Simulation summary

formula	theory	remark	E_b of the adatom relative to the free atom (negative = bound) [eV]
a single Re adatom on Cu(110)	DFT-PBEsol	the same calculation in r2SCAN+rVV10 missed its lab check on metal adatoms; the adatom is metastable, as it's lower once it enters or rearranges the surface; functionals disagree on its spin	-4.600